HSE06 gives a B-on-N antisite defect in BN (space group F-43m, #216) (charge +3, spin 1/2, about C1 symmetry, nucleus: B with 2 N at 1.58 to 1.70 Å and 3 B at 1.67 to 1.87 Å, part of the defect and with the most spin) (remark: this charge is never the stable one; in a test radical the isotropic part was over 25% off the all-electron value) a principal ¹¹B hyperfine value (smallest in size) of -2.07 MHz, a principal ¹¹B hyperfine value (middle in size) of -5.96 MHz, a principal ¹¹B hyperfine value (largest in size) of 95.8 MHz and a core-polarization part of the isotropic ¹¹B hyperfine coupling of -45.4 MHz.